Formula & Space group & Case & Theory & Result \\
\hline
graphite (carbon) & P6$_{3}$/mmc & isolated sheet, thickness 1 layer & rVV10 & avg. NN distance r$_{NN}$ 1.427 Å; height difference Δz between the highest and lowest atoms 0.000 Å; lattice parameter along the a axis 2.471 Å \\
LiGaS$_{2}$ (lithium gallium disulfide) & Pna2$_{1}$ & (010) surface plane, 3.9 Å thick & DFT (PBEsol) & avg. NN distance r$_{NN}$ 2.236 Å; height difference between the highest and lowest nuclei in the film 2.568 Å; minimum interatomic distance 2.160 Å \\
FePd (iron palladium) & R$\bar{3}$m & (11$\bar{2}$0) surface plane, 6.8 Å thick & DFT (PBE) & avg. NN distance r$_{NN}$ 2.572 Å; height difference between the highest and lowest nuclei in the film 5.431 Å; minimum interatomic distance 2.459 Å \\
β-zirconium monosilicide & - & (010) surface plane, 5.0 Å thick & DFT (PBE) & avg. NN distance r$_{NN}$ 2.674 Å; height difference between the highest and lowest nuclei in the film 2.405 Å; minimum interatomic distance 2.674 Å \\